Computed values

Rb2CdCl4 (space group I4/mmm, No. 139), neutral V_Cd, supercell of 35 atoms
functional: DFT-PBEsol
mean outward shift of the defect site's first shell of neighbours: 0.037 Å
largest shift of a host atom: 0.210 Å